When an O atom (bonded to 2 In and 2 Zn; 2.83 Å from the defect) at interstitial H (charge +1; as a hydroxyl; nearest metals In at 2.6 Å, In at 2.7 Å, In at 2.8 Å, Zn at 3.0 Å and In at 3.1 Å) in amorphous InZnO_x (In/Zn = 1/1) is calculated with r2SCAN (remark: not checked against measurements; a learned potential made the glass; without the cell's charged background, about 0.2 eV higher per unit of positive charge; with the core hole its sign may differ), the initial-state oxygen 1s core-electron binding energy minus its mean value in the film without defects is 0.25 eV and the O 1s BE shift (initial state only, same atom, defective minus pristine) is -0.01 eV. We ran HSE06 on an ordinary near-interface As–As bond in Al2O3/GaAs(001) (As-terminated substrate) (1.5 Å into the GaAs from interface 2, the lower As-terminated (001) face of GaAs against Al2O3, at a site bonded to 1 Al + 1 As + 2 Ga) (remark: one site in one model; a charge may be bound only by the small cell; this method missed its lab check) and found that its isotropic As-75 hyperfine coupling constant of the atom with the largest spin density, charge state -1 is 593.0 MHz. When argon in an interstitial position in CaF2 [#225] is calculated with r2SCAN with HSE06 band edges (remark: a lower state may be missing), the single stable charge state of the dopant is 0.00 e. We ran ωB97M-V/SMD//B3LYP-D4 on the second intermediate in the aqueous cleavage of the Si-O bond of Si(OH)3-OC2H5 (a cluster model of deposited SiO2) by HF (3 further explicit waters, etchant at 1 mol/L, associative path; at this point: adduct) and found that its Si(central)–O(leaving) Wiberg index is 0.40, its net atomic charge of the silicon centre from intrinsic atomic orbitals is 1.92 e, its q_IAO(leaving O) is -0.58 e and its new-bond Si–F Wiberg index is 0.52.